Computed values

Crystal  Case  Method  Remark  mag. moment on the HfCl4 (atomic spheres, 44.04 fs) [μ_B]  mag. moment on the HfCl4 (atomic spheres, 104.04 fs) [μ_B]  mag. moment on the HfCl4 (atomic spheres, 170.04 fs) [μ_B]  mag. moment on the HfCl4 (atomic spheres, 254.04 fs) [μ_B]  mag. moment on the HfCl4 (atomic spheres, 353.03 fs) [μ_B]  mag. moment on the HfCl4 (atomic spheres, 458.03 fs) [μ_B]
initially bare amorphous HfO2, then modified (O replaced by 2 Cl: 5.0 per nm²)  recoil ejection of HfCl4 from the surface, kick along the outward normal to the group HfCl4 as a whole with ligands that it shared with its neighbours, which has 1 Hf-O, 1 Hf-Cl and 1 Cl-Hf bonds to the surface and whose Hf lies 1.94 Å below the highest atom, 1.19 nm² cell at 0 K, one trajectory after a recoil of 2.581 eV  r2SCAN molecular dynamics  may be off, as the trajectory didn't conserve energy well; a learned potential made the glass  0.00  0.00  0.00  0.00  0.00  0.00